Calculated properties

interface between ZrB₂ and CdTe(110) by r2SCAN meta-GGA → specific interface energy γ_i 1.77 J/m^2
interface between MoAl₅ and InAlAs₂(001) by r2SCAN meta-GGA → specific interface energy γ_i 1.07 J/m^2
interface between Ta₂Si and 6H-SiC(0001) by r2SCAN meta-GGA → specific interface energy γ_i 2.13 J/m^2
interface between LaRu₂ and diamond(001) by r2SCAN meta-GGA → specific interface energy γ_i 3.82 J/m^2
interface between Ca and CdSe(000-1) by r2SCAN meta-GGA → specific interface energy γ_i -3.99 J/m^2
interface between GdB₂ and 4H-SiC(0001) by r2SCAN meta-GGA → specific interface energy γ_i 1.49 J/m^2
interface between RhO₂ and 3C-SiC(110) by r2SCAN meta-GGA → specific interface energy γ_i -7.26 J/m^2
interface between Er₃Si₅ and Si(110), with segregated Sr by r2SCAN meta-GGA → specific interface energy γ_i 0.25 J/m^2
interface between ZrOs₂ and AlGaSb₂(001) by r2SCAN meta-GGA → specific interface energy γ_i 0.81 J/m^2
interface between FeB₄ and β-Ga₂O₃(-201) by r2SCAN meta-GGA → specific interface energy γ_i 0.26 J/m^2
interface between TaC and ZnO(10-10) by r2SCAN meta-GGA → specific interface energy γ_i -0.21 J/m^2
PtSn on Ge(001) by r2SCAN meta-GGA → specific interface energy γ_i 0.69 J/m^2
interface between Nb₃Ir and Si(110) by r2SCAN meta-GGA → specific interface energy γ_i 0.38 J/m^2
interface between Er₅Ga₃ and InAlP₂(001) by r2SCAN meta-GGA → specific interface energy γ_i -1.50 J/m^2
interface between HfPd₃ and ZnO(000-1) by r2SCAN meta-GGA → specific interface energy γ_i -0.75 J/m^2
CaSi on AlN(0001) by r2SCAN meta-GGA → specific interface energy γ_i 1.65 J/m^2
Ni3Si on Si(001), with segregated Ba by r2SCAN meta-GGA → specific interface energy γ_i 0.59 J/m^2
interface between ZrRu₂ and AlGaN₂(0001) by r2SCAN meta-GGA → specific interface energy γ_i 1.14 J/m^2
interface between IrGe and ZnO(000-1) by r2SCAN meta-GGA → specific interface energy γ_i 1.30 J/m^2
interface between Sr and ZnTe(110) by r2SCAN meta-GGA → specific interface energy γ_i -3.81 J/m^2
Pt2Si on In2AsP(110) by r2SCAN meta-GGA → specific interface energy γ_i 0.76 J/m^2
interface between PtZn and 4H-SiC(0001) by r2SCAN meta-GGA → specific interface energy γ_i 1.27 J/m^2
interface between ZrNi₂Si₂ and AlGaN₂(0001) by r2SCAN meta-GGA → specific interface energy γ_i 0.47 J/m^2
interface between Zr₃In and ZnTe(110) by r2SCAN meta-GGA → specific interface energy γ_i -0.28 J/m^2
interface between Sb and AlGaN₂(000-1) by r2SCAN meta-GGA → specific interface energy γ_i 1.97 J/m^2
interface between Ni₃Sb and ZnO(0001) by r2SCAN meta-GGA → specific interface energy γ_i 1.19 J/m^2
interface between CoSi₂ and Si(001), with segregated Au by r2SCAN meta-GGA → specific interface energy γ_i 1.24 J/m^2
Y5Si3 on Si(001), with segregated Er by r2SCAN meta-GGA → specific interface energy γ_i 0.16 J/m^2
interface between MnPt₃ and O-terminated diamond(001) by r2SCAN meta-GGA → specific interface energy γ_i 0.78 J/m^2
TiGe2 on GaP(001) by r2SCAN meta-GGA → specific interface energy γ_i 0.89 J/m^2
NiGe on O-terminated diamond(111) by r2SCAN meta-GGA → specific interface energy γ_i -2.42 J/m^2
TiRh3 on Ga2AsP(001) by r2SCAN meta-GGA → specific interface energy γ_i 0.23 J/m^2